With DD-r2SCANH with spin-orbit coupling, we obtain for CsLi3F4 in P-62c, hexagonal a DD-r²SCANH direct–fundamental gap difference Eg,dir − Eg of 0.19 eV. With DD-r2SCANH with spin-orbit coupling, we obtain for AcOF in F-43m a DD-r²SCANH direct–fundamental gap difference Eg,dir − Eg of 0.78 eV. With DD-r2SCANH with spin-orbit coupling, we obtain for Rb2K2In2O3 in P-1, triclinic a DD-r²SCANH direct–fundamental gap difference Eg,dir − Eg of 0.00 eV. With DD-r2SCANH with spin-orbit coupling, we obtain for RbAlW2O8 in P-3m1, trigonal a DD-r²SCANH direct–fundamental gap difference Eg,dir − Eg of 0.00 eV.